Computed values

| Compound | Symmetry | System | Theory | Remark | Result |
|---|---|---|---|---|---|
| amorphous InGaZnO4 of low density (4.75 g/cm³) | - | Zn atom (neighbours O at 1.91, 1.98, 1.99 and 2.06 Å; nearest metal Ga at 2.85 Å; 4.54 Å from the defect) at an O vacancy (charge +1; the missing O was bonded to 3 In and 1 Ga; nearest metals In at 2.3 Å, Ga at 2.3 Å, In at 2.4 Å, In at 2.5 Å and In at 3.6 Å) | HSE06 on r2SCAN geometries | not checked against measurements; a learned potential made the glass; the isotropic part lacks core polarization; this form is never the stable one in HSE06 | ⁶⁷Zn isotropic hf coupling 6.6 MHz; ⁶⁷Zn hyperfine principal value (smallest in magnitude) 5.9 MHz; intermediate-magnitude principal value of the ⁶⁷Zn hyperfine tensor 6.1 MHz; principal ⁶⁷Zn hyperfine coupling constant of largest magnitude 7.7 MHz |
| the reaction AlHF* → AlH* + F* on Mo(110) | - | - | rev-vdW-DF2 | this method missed its lab check | activation energy from the adsorbed reactant 1.08 eV |
| gaseous AlCl2(PH3) | - | name: dichloro(phosphine)aluminium | ωB97X-D3(BJ) | - | Al–Cl interatomic distance (central atom to ligand) 2.138 Å; aluminum–phosphorus distance 2.493 Å; θ(Cl–Al–Cl) 115 °; Cl–Al–P interatomic angle 95 ° |
| short-circuited Nb(110)/wurtzite Al₀.₆₇Sc₀.₃₃N(0001)/Nb(110) capacitor | - | 8 cation layers thick, ordered alloy with zigzag minority-cation chains, bcc Nb strained to match the film, abrupt interfaces, single domain | TASK on r2SCAN+rVV10 geometries | the same calculation in r2SCAN+rVV10 missed its lab check; the electrode is strained by up to 5.1%; includes any change in the interface's bonding | electron barrier with polarization pointing away from the electrode minus that with it pointing toward the electrode -0.14 eV |
| CF₃ on the bare p(2×2)-reconstructed Si(100) surface with buckled dimers | - | coverage 0.85 per nm², reacted: split into CF2 (on Si) and F (on Si), 1 C-F bond opened | r2SCAN+rVV10 | this method missed its lab check; other products may be lower | energy of reactive adsorption from the gas phase, negative for exothermic adsorption -4.14 eV |
| the reaction RhO(chd)* → Rh(chd)* + O* on Rh(211) | - | chd: 1,3-cyclohexadiene | harmonic transition-state theory on RPBE//rev-vdW-DF2 | - | log10(k_f/s⁻¹) at 200 °C 10.7; log10(k_f/s⁻¹) at 300 °C 11.0; log10(k_f/s⁻¹) at 400 °C 11.3; log10 k_b (s⁻¹ per site, unit coverages) at 300 °C 6.9 |
| diffusion of the Ru vacancy along the Σ5 (210)[001] symmetric tilt grain boundary in CsCl-type RuAl | - | - | DFT-r2SCAN | not checked against measurements | barrier height for diffusive migration along [001] 1.43 eV; barrier height for diffusive migration along [12̄0] 2.30 eV; lowest activation energy for migration along the boundary minus that in the bulk -0.67 eV; migration barrier in the easiest direction minus the bulk's, plus the segregation energy -1.15 eV |
| gas-phase dissociative ionization e⁻ + NbCl4(NHMe) → NbCl4 + NHMe⁺ (rearranged) + 2 e⁻ | - | - | ωB97M-V//ωB97X-D3(BJ) | not checked against measurements | thermodynamic threshold energy at 0 K 8.45 eV |
| a-Nb₂O₅ | - | one He atom, most favorable site in one cell, center to nearest glass atom 2.95 Å before insertion, shortest contact after insertion 2.95 Å for He–O | rev-vdW-DF2 on r2SCAN+rVV10 geometries | not checked against measurements; a learned potential made the glass | incorporation energy relative to the isolated gas species (negative if bound) -0.05 eV |
| anatase TiO₂ | I4₁/amd, no. 141 | Ga hopping between interstitial positions, path: the lowest for long-range travel, charge +3 | DFT-HSE06 | not checked against measurements | lowest eigenvalue of the saddle-point elastic dipole tensor relative to the orientation-averaged ground state (positive for lattice expansion) -6.0 eV; ΔP_2 (ΔP_1 ≤ ΔP_2 ≤ ΔP_3), principal values of the saddle-point elastic dipole minus the orientation-averaged ground-state dipole, positive = expansive 0.2 eV; largest eigenvalue of ΔP_ij = P_ij(saddle) − ⟨P_ij(ground state)⟩ averaged over orientations (positive for lattice expansion) 4.2 eV |
| AlAs | - | Siᵢ, dopant-favourable growth limit, μ_Si − μ_Si(elemental) = 0 eV | r2SCAN with HSE06 band edges | a lower state may be missing; an unsure finite-size correction; not checked against measurements | formation energy at the VBM for charge state +3 2.08 eV |
| Sc₃SnB | Pm3̄m, no. 221 | DFT-r2SCAN optimised crystal structure | r2SCAN + spin-orbit coupling + Boltzmann transport with a constant relaxation time | the same calculation in r2SCAN missed its lab check on Hall coefficients for a constant mean free path; the mean Hall coefficient's sign depends on the scattering that is assumed | ordinary Hall effect (OHE) coefficient at 295 K (weak field, negative for electrons) -20.7 ×10⁻¹⁰ m³/C |
| aqueous conversion of [In(NO3)(H2O)5]²⁺ (octahedral, singlet, ligand bound by 1 O) to [In(NO3)(H2O)6]²⁺ (capped trigonal prismatic, singlet, ligand bound by 1 O) | - | balanced by liquid water; ligand, in any protonation state: nitrate | r2SCAN-D4/SMD//B3LYP-D4 with no outer waters | not checked against measurements | standard free energy change ΔG° at 25 °C 6.1 kJ mol⁻¹ |
| HBr adsorbed on Si-terminated tetragonal MoSi2(112) | - | - | detailed balance with unit sticking on rev-vdW-DF2 | this method missed its lab check on binding energies | base-10 logarithm of the desorption rate constant in s⁻¹ at 200 °C 11.4; base-10 logarithm of the desorption rate constant in s⁻¹ at 300 °C 11.9; base-10 logarithm of the desorption rate constant in s⁻¹ at 400 °C 12.1 |
| LaF3(0001) | - | reaction La* + 3 F* + 2 N2H4(g) → La vacancy + LaF3(N2H4)2(g) at a top La atom (originally bonded to 9 F), 1.33 nm² cell | HSE06-D3(BJ)//r2SCAN+rVV10 | not checked against measurements | overall reaction energy, normalised to the number of atoms removed 3.87 eV |
| gas-phase EI fragmentation BF₃(OH₂) + e⁻ → [BF₂(OH₂)]⁺ + F + 2e⁻ | - | - | CCSD(T)//ωB97X-D3(BJ) | not checked against measurements | thermodynamic threshold energy at 0 K 13.12 eV |
| polar Pca2₁ Hf₀.₅Zr₀.₅O₂ with cation-site fractions of 3.12% Y and 3.12% Ta | - | fully relaxed, one Hf₁₅Zr₁₅YTaO₆₄ SQS, uniform switching through the tetragonal P4_2/nmc structure | HSE06 on r2SCAN+rVV10 geometries | not checked against measurements | polarisation switching barrier 54.6 meV per formula unit |
| polar orthorhombic (Pca21) HfO2 | - | (001) film at -3% biaxial strain, uniform polarization reversal through the tetragonal structure | r2SCAN+rVV10 | - | V/N_cation at the transition state 31.76 Å3; calculated VBM–CBM gap (at the transition state) 5.1 eV |
| BH₂F on Ru(0001) | - | - | r2SCAN+rVV10//rev-vdW-DF2 | the same calculation in rev-vdW-DF2 missed its lab check; a bond is so stretched that an adsorbate may be little more than its pieces | adsorbate binding energy (negative = attractive) -2.56 eV; ΔE_f (vs. BH₃(g), HF(g), H₂(g)) -3.99 eV |
| perovskite-structured SrHfO₃ | - | (001)-oriented film under +2% biaxial strain, Pnma phase, pseudocubic axes with a ≤ b, single domain, constant strain, T = 0 K | DFT (LDA) | not checked against measurements | smallest eigenvalue of the static dielectric tensor 26.2; intermediate principal static relative permittivity 31.7; largest eigenvalue of the static dielectric tensor 42.4 |
| reaction Al(CH3)3* → Al(CH3)2* + CH3* on Al-terminated θ-CuAl2(001) precovered with 15.7 Al per nm² | - | surface cell area 1.46 nm² | harmonic transition-state theory on optB88-vdW//rev-vdW-DF2 | the same calculation in rev-vdW-DF2 missed its lab check on clean surfaces' barriers; the surface itself rearranges | log10 k_b (s⁻¹ per site, unit coverages) at 300 °C 8.2; log10 of the fraction of gas-phase collisions with the surface that lead to reaction at 300 °C 0.0 |
| the gas-phase dissociative ionization e⁻ + NbF4(NCO) → NbF4⁺ + NCO + 2 e⁻ | - | - | PBE0-D3(BJ)//ωB97X-D3(BJ) | not checked against measurements | thermodynamic threshold energy at 0 K 12.02 eV |
| adsorbate-free Cu (111) facet | - | surface Cu atom (bonded to 9 Cu, and to Si of the adsorbate; level with the adsorbate-free surface's top heavy atom; one of 3 alike) beside reacted SiBr4 (split into Br3Si (on Cu) and Br (on Cu)), surface coverage 1.14 nm⁻² | r2SCAN+rVV10 | other products may be lower | shortest Cu-Cu bond distance 2.47 Å; d_max(Cu–Cu) 2.54 Å; surface–adsorbate Cu–Si bond length 2.47 Å |
| 3C-SiC | F-43m | In on C's site | DD-RSH-CAM | - | nearest-neighbor In-Si distance (charge state -1) 2.27 Å; In dopant offset from the lattice site at q = -1 0.01 Å |
| the reaction Co(CO)2* → Co(CO)* + CO* on Co/Si-terminated CoSi2(110) | - | - | optB88-vdW//rev-vdW-DF2 | the same calculation in rev-vdW-DF2 missed its lab check; no saddle was found on the path | barrier along the proposed path, relative to the adsorbed reactant 0.22 eV |
| bare W(110) | - | C atom (in C2H5; bonded to 2 H and C, and to 3 W of the surface) of reacted GaEt3 (split into C4H10Ga (on W) and C2H5 (on W)), coverage 0.88 per nm² | RPBE ΔSCF on r2SCAN+rVV10 geometries | not checked against measurements; other products may be lower | core-level C 1s binding-energy shift (relative to C bonded to 2 H, C and Ga in gaseous GaEt3, after adding the adsorbate-free surface's work function) 0.26 eV |
| P21/c ZrO₂ with 6.25% of the cations replaced by Si | - | ε_xx = ε_yy = -1% referred to the polar phase's (111) plane, this phase's own lowest-energy orientation, one SQS realization, Zr₃₀Si₂O₆₄ | DFT-r2SCAN | not checked against measurements; the monoclinic phase is strongly distorted | calculated VBM–CBM gap (counting any defect levels) 4.6 eV |
| uncovered W(110) vs. NH₂/NH-terminated amorphous Si₃N₄ (4.3 and 4.3 per nm² respectively) | - | initial uptake of tetrakis(dimethylamido)hafnium after the inhibitor 2,2,6,6-tetramethyl-3,5-heptanedione (enol) (100 Pa; a full layer wherever it stays), precursor supplied at 10 Pa | transition-state theory on rev-vdW-DF2//r2SCAN+rVV10 (no better than guessing on published processes) | this method missed its lab check on sticking probabilities; first steps on ideal surfaces, not a film's selectivity; one patch of a glass that a learned potential made; the slab has a lower form; this approach missed its lab check on selectivity; uptake on W(110) may be too high | log10 of the uptake rate ratio of W(110) to Si₃N₄ at 150 °C -10.1; log10 of the uptake rate ratio of W(110) to Si₃N₄ at 250 °C -8.2; log10 of the uptake rate ratio of W(110) to Si₃N₄ at 350 °C -6.9 |
| loss of one H atom from adsorbed CHNC(CH3)NC to the Co(0001) surface, leaving CNC(CH3)NC* and H* | - | - | harmonic transition-state theory on optB88-vdW//rev-vdW-DF2 | the same calculation in rev-vdW-DF2 missed its lab check on barriers | log10(k_f/s⁻¹) at 200 °C 12.1; log10(k_f/s⁻¹) at 300 °C 12.4; log10(k_f/s⁻¹) at 400 °C 12.7; log10 k_b (s⁻¹ per site, unit coverages) at 300 °C 6.2 |
| In replacing one Ni atom in the topmost atomic layer of the Ni-terminated (100) surface of δ-Ni₂Si | - | indexed with b < a < c, In off-site after relaxation | RPBE on rescaled rev-vdW-DF2 geometries | the same calculation in rev-vdW-DF2 missed its lab check on pure metals; the clean slab may be magnetic | In_Ni defect formation energy with chemical potentials from gas-phase InH₃ minus 3/2 H₂ for In and the ferromagnetic elemental solid for Ni -1.90 eV |
| amorphous Al₂O₃ with 7.2×10¹⁴ OH/cm² | - | reaction [C8H17S]* + MoCl5 → Cl* + [C8H17S]MoCl4 at a full inhibitor layer of 1-octanethiol (bound by OctSH + OH* → C8H17S* + H2O; 4.5 per nm²), less one molecule per cell,, 1.11 nm² supercell | optB88-vdW//r2SCAN+rVV10 | not checked against measurements; in the adsorbed product the ligand only bridges to the surface; one patch of a glass that a learned potential made; the slab has a lower form | reaction energy with the products still adsorbed, referenced to the separated reactants -1.41 eV |
| m-Hf₀.₅Zr₀.₅O₂ (100) slab in vacuum (P21/c, 6 cation layers) | - | Hf and Zr ordered on alternate planes, bare slab with its in-plane cell relaxed, areas taken before relaxation | one-shot HSE06 on r2SCAN+rVV10 orbitals and geometries | this method missed its lab check; the k-mesh can miss a band edge | IE from the bulk valence band edge (two-face mean) 8.57 eV |